Relaxed structures from a DFT study of these cases:
- a Zn vacancy with added H near the interface of amorphous Al2O3 on ZnO(11-20)
- a Zn vacancy near the interface of amorphous Al2O3 on ZnO(11-20)

They can include metastable forms and reference structures, such as a clean host or a free molecule. Learned potentials proposed many of the starting structures, and made any amorphous part.

A periodic cell (Al50O139Zn63, charge -1, net moment 1 μB), relaxed in r2SCAN:
252
Lattice="11.2082 0 0 0 10.4233 0 0 0 24.4161" pbc="T T T"
Zn 7.515 2.722 0.263
O 3.935 7.182 0.523
O 9.668 1.746 0.596
Zn 3.82 5.183 0.623
O 7.554 10.074 0.585
Zn 9.546 10.215 0.591
O 7.532 4.64 0.693
Zn 1.861 2.641 0.797
O 1.861 4.642 0.761
O 9.463 7.3 0.844
Zn 1.985 7.939 0.773
Zn 7.628 7.955 0.82
O 1.985 9.842 0.79
Zn 3.732 0.095 0.944
O 3.778 2.101 0.851
Zn 9.291 5.269 0.942
O 6.725 2.107 2.175
Zn 6.726 0.151 2.3
Zn 10.342 2.543 2.256
O 4.726 4.673 2.282
Zn 6.632 5.233 2.257
Zn 4.822 7.831 2.266
O 4.875 9.82 2.331
O 10.377 9.789 2.336
Zn 1.024 10.421 2.347
O 1.032 1.986 2.386
Zn 4.885 2.709 2.397
O 10.401 4.541 2.363
O 1.123 7.205 2.429
O 6.678 7.229 2.355
Zn 10.476 7.835 2.436
Zn 1.026 5.254 2.474
O 3.906 1.984 3.93
O 9.47 1.979 3.918
Zn 7.611 2.642 3.852
O 7.581 4.614 3.906
O 3.912 7.228 3.908
O 7.609 9.809 3.887
Zn 3.901 0.002 3.962
Zn 9.474 0.003 3.96
Zn 2.032 2.591 3.975
O 2.023 4.57 3.992
Zn 9.453 5.187 3.997
Zn 3.871 5.253 3.955
O 9.482 7.166 3.993
Zn 7.618 7.825 3.975
Zn 2.049 7.855 4.029
O 2.027 9.823 3.96
O 6.713 1.963 5.488
Zn 10.437 2.578 5.533
O 4.822 4.568 5.526
O 4.838 9.786 5.542
O 10.434 9.767 5.548
Zn 6.704 10.404 5.546
O 1.094 1.956 5.574
Zn 4.847 2.59 5.561
O 10.436 4.554 5.57
Zn 1.091 5.187 5.623
Zn 6.686 5.202 5.551
O 1.1 7.164 5.606
O 6.702 7.179 5.59
Zn 4.838 7.816 5.574
Zn 10.437 7.788 5.603
Zn 1.091 10.405 5.589
O 3.922 1.916 7.146
O 9.527 1.918 7.147
Zn 7.661 2.547 7.119
O 7.66 4.524 7.115
O 7.67 9.745 7.122
Zn 2.061 2.546 7.193
O 2.042 4.521 7.198
Zn 3.902 5.177 7.174
Zn 9.519 5.151 7.22
O 3.91 7.145 7.166
O 9.514 7.129 7.206
Zn 2.05 7.772 7.234
Zn 7.644 7.774 7.223
O 2.043 9.748 7.165
Zn 3.919 10.358 7.223
Zn 9.524 10.366 7.204
O 4.958 9.631 8.636
O 6.769 1.874 8.739
Zn 4.908 2.521 8.743
O 4.891 4.543 8.715
Zn 6.734 5.142 8.743
O 1.13 1.89 8.795
Zn 10.47 2.494 8.774
O 10.452 4.47 8.807
Zn 1.114 5.108 8.845
O 1.134 7.077 8.826
O 6.743 7.11 8.845
Zn 4.838 7.737 8.844
Zn 10.496 7.738 8.808
O 10.452 9.709 8.794
Zn 1.141 10.332 8.819
Zn 6.727 10.313 8.787
Zn 7.711 2.483 10.338
O 7.691 4.46 10.304
O 7.748 9.641 10.318
O 9.569 1.794 10.388
O 4.002 2.417 10.392
Zn 2.115 2.492 10.382
Zn 3.933 4.894 10.416
O 3.961 6.96 10.406
O 9.584 7.04 10.405
Zn 2.147 7.685 10.435
O 1.802 9.548 10.393
O 1.981 4.528 10.476
Zn 9.565 5.048 10.479
Zn 7.71 7.674 10.452
Zn 9.614 10.22 10.519
O 1.246 1.758 12.025
O 6.823 1.802 12.019
Zn 10.58 2.346 11.953
Zn 6.831 5.063 11.986
Zn 4.867 7.694 11.997
O 5.019 9.619 12.018
Zn 6.83 10.191 11.968
Zn 4.92 2.462 12.05
O 10.533 4.315 12.074
O 4.956 4.527 12.129
Zn 10.495 7.592 12.059
Zn 1.194 10.181 12.092
Zn 1.167 5.093 12.205
O 6.763 7.043 12.204
O 10.483 9.575 12.211
O 1.226 7.124 12.256
O 8.03 4.106 13.128
O 9.242 6.492 13.195
O 8.031 9.271 13.216
O 2.628 9.412 13.222
O 3.698 1.583 13.325
O 9.331 1.515 13.414
Al 7.777 2.42 13.41
O 2.5 4.149 13.352
O 3.771 6.776 13.41
Al 4.138 10.295 13.436
Al 2.138 2.394 13.488
Al 9.679 4.802 13.638
Al 4.028 5.016 13.6
Al 7.863 7.547 13.556
Al 2.304 7.746 13.584
Al 9.593 9.929 13.891
O 0.662 2.812 14.371
O 0.221 5.492 14.361
O 5.431 10.002 14.55
O 11.108 0.236 14.615
Al 10.441 1.929 14.84
O 6.806 1.979 14.807
O 9.951 8.323 14.81
O 4.903 4.18 14.876
O 9.558 3.67 15.063
Al 11.148 7.036 15.132
O 1.368 8.087 15.103
Al 1.299 4.291 15.35
O 7.528 7.323 15.319
Al 6.79 0.247 15.368
O 8.554 10.357 15.523
O 2.754 5.545 15.689
Al 0.996 9.83 15.723
O 2.425 0.322 15.848
Al 6.159 3.205 15.937
O 2.464 3.028 16.034
O 6.86 4.853 16.249
Al 3.789 4.143 16.298
O 4.982 7.699 16.334
Al 8.985 7.829 16.252
Al 6.322 6.533 16.416
O 10.142 1.806 16.607
O 10.291 6.663 16.633
Al 9.942 3.56 16.787
Al 3.147 1.526 16.916
O 0.316 4.374 16.89
O 4.694 2.67 16.957
Al 3.431 6.74 16.965
O 6.346 0.062 17.063
Al 9.445 0.185 17.09
O 11.071 9.716 17.218
O 7.299 2.748 17.343
O 4.521 5.369 17.502
Al 5.017 9.138 17.614
O 1.716 6.794 17.735
O 8.687 8.781 17.684
O 3.981 0.104 17.931
Al 7.406 4.576 17.918
Al 0.157 5.905 17.978
O 7.181 6.564 18.014
Al 7.009 1.267 18.218
O 9.174 4.433 18.158
O 3.846 7.917 18.386
O 2.144 1.596 18.518
O 8.662 0.737 18.625
O 2.76 4.163 18.929
Al 7.572 8.073 18.871
Al 11.092 9.035 18.87
Al 1.308 3.057 19.132
Al 4.49 4.486 19.058
O 10.672 7.312 19.131
Al 2.342 7.649 19.143
O 6.129 9.087 19.146
Al 2.829 0.131 19.23
O 6.25 4.163 19.241
O 1.618 9.24 19.327
O 10.848 2.393 19.377
O 0.364 4.763 19.42
Al 9.951 3.956 19.75
O 6.277 1.474 19.918
Al 9.666 1.267 20.087
O 10.373 9.954 20.207
O 8.63 2.779 20.327
Al 5.712 10.252 20.435
Al 6.955 3.13 20.526
O 2.185 6.654 20.505
O 8.142 7.727 20.502
Al 9.79 6.958 20.645
Al 2.319 4.815 20.693
O 3.913 10.294 20.692
O 4.189 4.732 20.809
O 1.728 3.065 20.914
O 9.454 5.234 20.919
O 6.867 4.383 21.816
O 11.021 7.624 21.777
O 6.636 9.659 21.833
O 1.372 0.17 22.047
O 10.131 1.188 21.985
Al 10.867 9.944 21.966
Al 5.281 5.09 22.122
Al 7.095 7.794 22.115
Al 1.632 1.976 22.228
O 5.449 6.851 22.152
Al 1.597 7.106 22.154
O 1.83 5.29 22.389
Al 3.13 10.121 22.36
Al 8.629 4.947 22.516
O 2.923 8.282 22.557
O 3.288 1.588 22.736
O 8.462 6.796 22.797
O 8.772 3.308 23.128
Al 10.109 2.278 23.384
Al 4.573 7.934 23.416
O 10.152 9.228 23.441
O 0.664 2.773 23.523
O 4.621 4.183 23.519
O 6.117 1.587 23.622
O 10.292 5.33 23.604
Al 10.213 7.367 23.556
O 4.511 9.821 23.586
Al 6.354 10.176 23.6
Al 4.548 2.407 23.677
Al 0.834 5.103 23.789
O 6.385 8.261 23.809
O 0.862 7.005 23.928

A periodic cell (Al50O139Zn63), relaxed in r2SCAN:
252
Lattice="11.2082 0 0 0 10.4233 0 0 0 24.4161" pbc="T T T"
Zn 7.513 2.714 0.258
O 3.935 7.174 0.523
O 9.66 1.739 0.59
Zn 3.814 5.173 0.623
O 7.547 10.066 0.602
Zn 9.541 10.208 0.591
O 7.528 4.626 0.701
Zn 1.85 2.632 0.794
O 1.854 4.633 0.758
O 9.458 7.295 0.843
Zn 1.981 7.927 0.772
Zn 7.623 7.947 0.824
O 1.985 9.828 0.812
Zn 3.73 0.087 0.939
O 3.771 2.094 0.857
Zn 9.285 5.263 0.937
O 6.706 2.099 2.191
Zn 6.717 0.146 2.31
Zn 10.328 2.535 2.251
O 4.713 4.667 2.292
Zn 6.622 5.222 2.258
Zn 4.814 7.818 2.265
O 4.863 9.81 2.345
O 10.366 9.781 2.346
O 1.022 1.978 2.387
Zn 4.868 2.703 2.407
O 10.392 4.532 2.363
O 1.117 7.197 2.431
O 6.67 7.221 2.359
Zn 10.469 7.826 2.436
Zn 1.013 10.415 2.354
Zn 1.016 5.244 2.468
O 9.453 1.972 3.917
Zn 7.596 2.638 3.858
O 7.567 4.609 3.915
O 3.903 7.236 3.924
O 7.576 9.805 3.918
Zn 3.892 10.418 3.946
O 3.895 1.978 3.962
Zn 2.013 2.585 3.974
O 2.011 4.562 3.992
Zn 9.441 5.177 3.992
Zn 3.851 5.257 3.953
O 9.473 7.157 3.994
Zn 7.611 7.817 3.975
Zn 2.033 7.858 4.026
O 2.014 9.829 3.991
Zn 9.445 10.42 3.954
O 6.684 1.968 5.502
Zn 10.406 2.571 5.537
O 4.798 4.608 5.548
O 1.076 1.949 5.581
Zn 4.84 2.642 5.566
O 10.422 4.547 5.573
Zn 1.07 5.191 5.61
Zn 6.682 5.2 5.557
O 1.092 7.169 5.608
O 6.695 7.178 5.597
Zn 4.837 7.79 5.579
Zn 10.417 7.773 5.608
O 4.824 9.777 5.59
O 10.366 9.755 5.568
Zn 1.002 10.399 5.58
Zn 6.698 10.419 5.573
Zn 3.704 0.063 6.959
O 9.483 1.899 7.14
Zn 7.626 2.539 7.142
O 7.639 4.51 7.124
O 3.906 1.941 7.175
Zn 2.018 2.601 7.185
O 2.043 4.559 7.192
Zn 9.498 5.148 7.217
Zn 3.9 5.218 7.208
O 9.49 7.125 7.21
O 3.94 7.224 7.239
Zn 2.031 7.744 7.245
Zn 7.626 7.755 7.236
O 1.992 9.726 7.167
O 7.552 9.735 7.205
Zn 9.444 10.347 7.226
O 4.882 4.523 8.721
O 6.733 1.834 8.762
O 1.101 1.886 8.757
Zn 4.894 2.512 8.797
Zn 10.435 2.486 8.757
O 10.426 4.457 8.799
Zn 1.082 5.11 8.843
Zn 6.729 5.119 8.76
O 1.101 7.067 8.813
Zn 10.472 7.744 8.817
O 10.413 9.708 8.784
Zn 1.096 10.33 8.836
O 6.752 7.089 8.873
Zn 4.845 7.628 8.942
Zn 6.793 10.293 8.936
O 5.094 9.498 9.634
Zn 2.077 2.476 10.334
O 7.682 4.44 10.318
O 9.548 1.8 10.379
O 3.97 2.441 10.445
Zn 7.687 2.469 10.357
Zn 3.898 4.798 10.445
O 3.872 6.833 10.422
O 9.595 7.026 10.427
Zn 2.124 7.695 10.41
O 1.785 9.544 10.382
O 7.848 9.63 10.416
O 1.927 4.492 10.463
Zn 9.555 5.042 10.476
Zn 7.727 7.681 10.473
Zn 9.681 10.226 10.554
O 5.083 9.479 11.141
Zn 10.544 2.375 11.93
Zn 4.839 7.637 11.929
O 1.207 1.775 11.987
O 6.791 1.765 12.033
Zn 6.822 5.059 11.995
Zn 6.753 10.158 12.012
Zn 4.881 2.384 12.12
O 10.525 4.337 12.085
O 4.968 4.487 12.148
Zn 10.495 7.612 12.072
Zn 1.26 10.188 12.074
Zn 1.146 5.148 12.17
O 6.743 7.052 12.222
O 1.234 7.156 12.276
O 10.515 9.587 12.256
O 8.033 4.099 13.127
O 9.231 6.516 13.217
O 2.754 9.422 13.195
O 2.486 4.226 13.314
O 8.001 9.297 13.263
O 9.34 1.525 13.417
O 3.601 1.673 13.443
Al 7.77 2.413 13.397
Al 2.066 2.51 13.382
O 3.818 6.793 13.416
Al 9.675 4.824 13.649
Al 4.045 5.024 13.593
Al 7.846 7.561 13.562
Al 2.351 7.763 13.557
Al 9.611 9.952 13.896
Al 3.745 0.081 14.174
O 5.428 10.081 14.306
O 0.665 2.856 14.373
O 0.224 5.515 14.374
O 11.159 0.281 14.625
O 6.806 1.978 14.796
Al 10.443 1.966 14.835
O 9.992 8.36 14.825
O 4.896 4.182 14.884
O 9.559 3.689 15.073
Al 11.183 7.064 15.134
O 1.42 8.122 15.091
Al 6.783 0.216 15.281
O 7.537 7.359 15.331
Al 1.294 4.314 15.374
O 8.567 10.381 15.52
O 2.632 0.268 15.661
O 2.751 5.538 15.698
Al 1.03 9.837 15.698
Al 6.175 3.216 15.918
O 2.445 3.021 16.088
O 6.864 4.872 16.242
Al 9.01 7.84 16.249
Al 3.787 4.137 16.305
O 4.974 7.716 16.319
Al 6.33 6.553 16.412
O 10.167 1.824 16.602
O 10.323 6.688 16.633
Al 9.941 3.573 16.797
Al 3.187 1.556 16.939
O 4.708 2.643 16.927
O 0.314 4.386 16.907
O 6.312 0.045 16.985
Al 3.438 6.733 16.971
Al 9.474 0.205 17.076
O 11.151 9.757 17.203
O 7.3 2.756 17.328
O 4.53 5.366 17.499
Al 5.031 9.125 17.627
O 1.732 6.807 17.737
O 8.757 8.802 17.689
O 3.939 0.072 17.887
Al 7.408 4.585 17.911
Al 0.169 5.916 17.989
O 7.191 6.601 18.002
Al 7.001 1.251 18.169
O 9.174 4.45 18.163
O 3.877 7.899 18.406
O 2.131 1.569 18.475
O 8.659 0.746 18.597
O 2.776 4.141 18.916
Al 7.607 8.102 18.864
Al 11.102 9.033 18.855
Al 1.311 3.049 19.113
Al 4.495 4.511 19.072
O 10.684 7.31 19.132
O 6.162 9.127 19.125
Al 2.829 0.123 19.234
O 6.253 4.176 19.232
Al 2.363 7.645 19.154
O 1.63 9.232 19.326
O 10.848 2.396 19.353
O 0.386 4.762 19.43
Al 9.959 3.959 19.751
O 6.278 1.479 19.882
Al 9.668 1.268 20.073
O 10.379 9.958 20.184
O 8.637 2.781 20.319
Al 5.732 10.268 20.438
Al 6.96 3.131 20.507
O 2.189 6.645 20.505
O 8.153 7.741 20.497
Al 9.795 6.963 20.648
Al 2.302 4.803 20.686
O 3.927 10.299 20.678
O 4.18 4.737 20.814
O 1.738 3.036 20.893
O 9.463 5.237 20.916
O 6.867 4.376 21.806
O 11.027 7.641 21.773
O 6.641 9.663 21.835
O 1.377 0.157 22.033
O 10.134 1.179 21.97
Al 10.868 9.93 21.953
Al 5.282 5.083 22.123
Al 7.099 7.792 22.114
Al 1.631 1.963 22.221
O 5.455 6.846 22.151
Al 1.598 7.1 22.153
O 1.811 5.276 22.378
Al 3.135 10.114 22.354
Al 8.633 4.943 22.509
O 2.928 8.275 22.55
O 3.288 1.578 22.737
O 8.467 6.794 22.787
O 8.772 3.304 23.121
Al 10.104 2.265 23.375
Al 4.576 7.926 23.415
O 10.148 9.228 23.439
O 0.661 2.762 23.515
O 4.62 4.177 23.521
O 6.115 1.58 23.631
O 10.286 5.328 23.602
Al 10.211 7.367 23.557
O 4.511 9.815 23.588
Al 6.355 10.171 23.608
Al 4.545 2.401 23.682
Al 0.827 5.092 23.785
O 6.388 8.258 23.807
O 0.862 6.997 23.923

A periodic cell (Al50O139Zn63, charge +2, net moment 2 μB), relaxed in r2SCAN:
252
Lattice="11.2082 0 0 0 10.4233 0 0 0 24.4161" pbc="T T T"
Zn 7.529 2.616 0.293
O 3.929 7.161 0.516
O 9.618 1.751 0.584
Zn 3.808 5.163 0.605
O 7.545 10.057 0.609
Zn 9.537 10.205 0.582
Zn 1.849 2.618 0.786
O 7.581 4.515 0.827
O 1.855 4.62 0.755
O 9.452 7.273 0.84
Zn 1.975 7.916 0.753
Zn 7.625 7.941 0.819
O 1.984 9.812 0.829
Zn 3.728 0.081 0.917
O 3.769 2.087 0.854
Zn 9.316 5.248 0.923
O 6.689 2.073 2.221
Zn 4.801 7.808 2.242
Zn 6.704 0.121 2.314
Zn 10.32 2.531 2.25
O 4.713 4.66 2.286
Zn 6.604 5.223 2.286
O 4.854 9.796 2.335
O 10.352 9.782 2.345
O 1.008 1.971 2.381
Zn 4.853 2.691 2.402
O 10.393 4.527 2.373
O 1.106 7.194 2.425
O 6.663 7.205 2.357
Zn 10.461 7.823 2.424
Zn 1.003 10.409 2.352
Zn 1.019 5.242 2.453
O 9.444 1.974 3.923
Zn 7.586 2.63 3.864
O 7.56 4.608 3.923
Zn 3.836 5.257 3.934
O 3.891 7.234 3.913
O 7.564 9.801 3.936
Zn 3.879 10.416 3.914
Zn 9.431 10.422 3.947
O 3.878 1.975 3.964
Zn 1.996 2.584 3.964
O 2.001 4.563 3.993
Zn 9.44 5.178 3.985
O 9.459 7.157 3.988
Zn 7.599 7.818 3.969
Zn 2.021 7.857 4.011
O 2.001 9.828 3.999
O 6.676 1.98 5.522
Zn 4.83 2.647 5.549
Zn 10.392 2.579 5.537
O 4.793 4.613 5.535
Zn 6.685 0.008 5.576
O 1.06 1.957 5.583
O 10.404 4.556 5.579
Zn 1.053 5.2 5.594
Zn 6.67 5.216 5.554
O 1.072 7.178 5.603
O 6.679 7.192 5.604
Zn 4.82 7.804 5.551
Zn 10.399 7.779 5.593
O 4.811 9.789 5.577
O 10.345 9.762 5.578
Zn 0.976 10.409 5.564
Zn 3.645 0.113 6.868
Zn 7.624 2.572 7.139
O 7.627 4.545 7.13
O 9.475 1.918 7.157
O 3.887 1.973 7.177
Zn 1.986 2.616 7.185
O 2.011 4.574 7.195
Zn 3.866 5.201 7.167
Zn 9.494 5.167 7.217
O 9.474 7.148 7.213
O 3.902 7.221 7.205
Zn 2.002 7.768 7.226
Zn 7.614 7.778 7.227
O 1.961 9.75 7.176
O 7.546 9.761 7.23
Zn 9.454 10.369 7.227
O 4.867 4.596 8.723
O 1.087 1.902 8.773
O 6.718 1.895 8.78
Zn 10.419 2.514 8.775
Zn 4.875 2.575 8.779
O 10.411 4.487 8.809
Zn 1.065 5.134 8.845
Zn 6.735 5.148 8.765
O 1.088 7.103 8.821
Zn 10.448 7.759 8.812
O 10.385 9.73 8.832
Zn 1.059 10.356 8.839
O 6.73 7.149 8.891
Zn 4.812 7.455 8.888
Zn 6.896 10.398 8.944
O 5.098 9.461 9.761
Zn 2.075 2.506 10.342
O 7.668 4.488 10.33
O 9.524 1.816 10.39
Zn 7.679 2.521 10.39
O 3.853 6.857 10.435
O 9.577 7.061 10.427
Zn 2.092 7.693 10.42
O 1.844 9.571 10.359
O 3.982 2.476 10.451
O 1.917 4.518 10.46
Zn 3.88 4.791 10.467
Zn 9.551 5.07 10.495
Zn 7.728 7.714 10.499
O 7.742 9.682 10.501
Zn 9.616 10.247 10.6
O 5.089 9.417 11.094
Zn 10.549 2.379 11.939
O 1.214 1.768 11.978
Zn 6.823 5.068 12.027
Zn 4.842 7.46 11.984
O 6.785 1.811 12.059
O 10.528 4.341 12.079
Zn 10.489 7.614 12.087
Zn 1.258 10.193 12.072
Zn 4.885 2.469 12.152
O 4.951 4.555 12.179
Zn 1.141 5.15 12.191
O 6.742 7.084 12.233
O 10.538 9.592 12.241
Zn 6.74 10.239 12.199
O 1.241 7.176 12.253
O 8.045 4.116 13.129
O 2.799 9.421 13.143
O 9.232 6.507 13.193
O 2.486 4.207 13.294
O 8.06 9.277 13.252
O 9.349 1.521 13.414
O 3.615 1.668 13.419
Al 7.795 2.437 13.43
Al 2.071 2.494 13.388
O 3.792 6.787 13.463
Al 7.871 7.558 13.582
Al 2.345 7.783 13.552
Al 9.692 4.826 13.655
Al 4.009 5.021 13.669
Al 9.642 9.941 13.914
Al 3.782 0.079 14.145
O 5.51 10.109 14.167
O 0.663 2.855 14.359
O 0.239 5.521 14.363
O 11.189 0.276 14.615
O 6.823 1.98 14.809
Al 10.452 1.958 14.838
O 10.006 8.34 14.823
O 4.904 4.144 14.894
O 9.564 3.681 15.068
O 1.435 8.134 15.079
Al 0.001 7.061 15.154
Al 6.812 0.222 15.279
O 7.549 7.354 15.335
Al 1.302 4.296 15.373
O 8.589 10.378 15.512
O 2.68 0.248 15.633
O 2.779 5.51 15.665
Al 1.056 9.844 15.707
Al 6.184 3.21 15.939
O 2.456 2.993 16.065
O 6.876 4.868 16.243
Al 3.793 4.109 16.324
O 4.984 7.714 16.301
Al 9.024 7.822 16.261
Al 6.339 6.547 16.418
O 10.177 1.815 16.599
O 10.338 6.673 16.635
Al 9.949 3.563 16.797
Al 3.204 1.537 16.941
O 4.717 2.627 16.946
O 0.325 4.375 16.896
O 6.305 0.036 16.958
Al 3.457 6.721 16.96
Al 9.485 0.197 17.083
O 11.171 9.755 17.198
O 7.31 2.748 17.335
O 4.543 5.356 17.488
Al 5.036 9.108 17.633
O 1.752 6.792 17.712
O 8.775 8.804 17.686
O 3.945 0.054 17.884
Al 7.423 4.586 17.914
Al 0.188 5.903 17.988
O 7.21 6.606 17.998
Al 6.998 1.239 18.166
O 9.187 4.444 18.159
O 3.897 7.875 18.401
O 2.134 1.551 18.461
O 8.658 0.741 18.595
O 2.787 4.123 18.892
Al 7.623 8.105 18.867
Al 11.122 9.033 18.854
Al 1.321 3.031 19.105
Al 4.503 4.503 19.067
O 10.71 7.308 19.119
Al 2.376 7.63 19.142
O 6.178 9.134 19.117
Al 2.837 0.115 19.234
O 6.262 4.178 19.227
O 10.852 2.385 19.347
O 1.647 9.219 19.32
O 0.402 4.75 19.423
Al 9.974 3.951 19.744
O 6.283 1.474 19.879
Al 9.67 1.261 20.071
O 10.389 9.955 20.181
O 8.647 2.782 20.331
Al 5.739 10.263 20.439
Al 6.963 3.123 20.495
O 2.187 6.633 20.492
O 8.168 7.736 20.5
Al 9.815 6.963 20.625
Al 2.303 4.792 20.673
O 3.933 10.292 20.676
O 4.18 4.724 20.806
O 1.746 3.025 20.884
O 9.479 5.239 20.899
O 6.873 4.375 21.794
O 11.024 7.632 21.773
O 6.643 9.651 21.836
O 1.375 0.154 22.035
O 10.119 1.173 21.974
Al 10.867 9.926 21.954
Al 5.282 5.078 22.11
O 5.455 6.84 22.145
Al 1.599 7.088 22.141
Al 7.099 7.782 22.11
Al 1.637 1.959 22.217
Al 3.134 10.105 22.344
O 1.816 5.265 22.37
Al 8.629 4.942 22.462
O 2.922 8.266 22.548
O 3.292 1.572 22.738
O 8.451 6.768 22.801
O 8.754 3.314 23.127
Al 10.101 2.268 23.366
Al 4.57 7.915 23.405
O 10.147 9.219 23.442
O 0.655 2.754 23.512
O 4.641 4.171 23.521
Al 10.21 7.359 23.548
O 6.12 1.563 23.647
O 10.286 5.301 23.6
O 4.508 9.803 23.582
Al 6.351 10.153 23.605
Al 4.551 2.394 23.679
Al 0.832 5.076 23.774
O 6.385 8.246 23.811
O 0.855 6.979 23.92
